{"compound": "atomic S adsorbed on bare monoclinic HfO2(-111)", "system": "coverage 0.76 per nm²", "method": "rev-vdW-DF2//r2SCAN+rVV10", "remark": "not checked against measurements", "adsorption energy (negative if bound) [eV]": -2.64}